- HfSiO4 (space group I41/amd), B on Si's site next to a vacancy of O, charge 0, spin 1/2, about Cs symmetry, nucleus: B with 3 O at 1.39 Å, part of the defect, 4.13 Å from the atom with the most spin: HSE06 (remark: in a test radical the isotropic part was over 25% off the all-electron value) principal ¹¹B hyperfine coupling constant of smallest magnitude 1.45 MHz, principal ¹¹B hyperfine coupling constant with the second-largest absolute value -1.86 MHz, largest-magnitude principal value of the ¹¹B hyperfine tensor -2.73 MHz, core polarisation term of the ¹¹B isotropic HFCC -0.61 MHz
- BN (space group F-43m), Zn on B's site, charge +1, spin 1, about C3v symmetry, nucleus: B with 4 N at 1.56 to 1.57 Å, 2.78 Å from the atom with the most spin, mean of 6 alike: HSE06 (remark: in a test radical the isotropic part was over 25% off the all-electron value) principal ¹¹B hyperfine coupling constant of smallest magnitude -1.32 MHz, principal ¹¹B hyperfine coupling constant with the second-largest absolute value -1.96 MHz, largest-magnitude principal value of the ¹¹B hyperfine tensor -2.15 MHz, core polarisation term of the ¹¹B isotropic HFCC 0.16 MHz